{"compound": "NiAuSn", "space_group": "I4/mmm", "system": "under uniaxial strain of -0.75% in the [100] direction", "method": "GGA-PBEsol", "lowest zone-centre optic mode frequency (negative when imaginary) [1/cm]": 62.46}